Computed values

α-quartz germanium dioxide (space group P3121, #152) (-0.75% [1-100] uniaxial strain) was studied in HSE06 (remark: doubtful), where its directionally averaged hole effective mass (harmonic mean) equals 3.980 m₀.
chalcopyrite CuAlS2 (space group I-42d) (+1% biaxial strain in the (001) plane) was studied in PBEsol, where its directionally averaged hole effective mass (harmonic mean) equals 0.654 m₀, its ΔE vs. the undeformed cell equals 1.007 meV per atom and its direction-averaged in-plane stress σ_ip (positive for tension) equals 0.947 GPa. In the lab, unstrained CuAlS2 (I-42d) shows a hole mass of 1.1 m_e (single crystal, heavy holes, topmost valence band V1, from exciton translation mass 1.0-1.3, exciton reflectivity analysis).
ordered MoSSe0.5Te0.5 (space group P3m1, #156) (-3% (0001) biaxial strain, out-of-plane dimension fixed) was studied in r2SCAN+rVV10, where its directionally averaged hole effective mass (harmonic mean) equals 1.337 m₀, its ΔE vs. the undeformed cell equals 29.93 meV per atom and its direction-averaged in-plane stress σ_ip (positive for tension) equals -8.166 GPa.
Within PBEsol, Pb3CdSSe3 (space group Imm2, #44) is found to have a directionally averaged hole effective mass (harmonic mean) of 0.227 m₀.
Al7P6Sb (space group Cm, #8) was studied in MS2, where its directionally averaged hole effective mass (harmonic mean) equals 0.374 m₀.
Within GFN1-xTB (tight binding), SnGeSi8 (space group Imm2) (remark: doubtful: the gap is so narrow that the bands may be inverted) is found to have a directionally averaged hole effective mass (harmonic mean) of 0.234 m₀.
Ba2Zn2PSbO (space group Cm, #8) was studied in r2SCAN, where its directionally averaged hole effective mass (harmonic mean) equals 0.279 m₀.
Li4Nb4SO7 (space group Cm, #8) was studied in r2SCAN, where its directionally averaged hole effective mass (harmonic mean) equals 0.728 m₀.
Within r2SCAN, lutetium(III) selenide (Lu2Se3) (space group R-3, #148) (lattice fixed to that of Sc2Se3) is found to have a directionally averaged hole effective mass (harmonic mean) of 0.339 m₀.
silicon (Si) (space group C2/m, #12) was studied in rSCAN, where its directionally averaged hole effective mass (harmonic mean) equals 0.236 m₀. As measured, Si (phase not stated) has a hole mass of 0.16 m_e (lowest hole mass).
Within rev-vdW-DF2, MgAl2GeO6 (space group P-3m1, #164) ((0001) plane strained biaxially by -2.4%) (remark: doubtful: the gap is so narrow that the bands may be inverted) is found to have a directionally averaged hole effective mass (harmonic mean) of 1.140 m₀.
Hf2ZrTiO8 (space group P-42m) was studied in r2SCAN (remark: doubtful), where its directionally averaged hole effective mass (harmonic mean) equals 2.354 m₀.
Within rVV10, CClN (space group R3m) is found to have a directionally averaged hole effective mass (harmonic mean) of 1.728 m₀, a Hill-averaged shear modulus G_H of 5.80 GPa, a Young's modulus (Voigt–Reuss–Hill average) of 15.05 GPa, a C11 of 15.93 GPa and a C12 of 6.83 GPa.
C16H4Cl4P4 (space group P-1, #2) was studied in r2SCAN+D3(BJ), where its directionally averaged hole effective mass (harmonic mean) equals 2.078 m₀.
Within r2SCAN, Be4Mg2SeTe5 (space group Cm) (at 1 GPa) (remark: doubtful) is found to have a directionally averaged hole effective mass (harmonic mean) of 0.396 m₀.
MgPSe3 (space group R-3, #148) was studied in GLLB-SC, where its directionally averaged hole effective mass (harmonic mean) equals 0.924 m₀.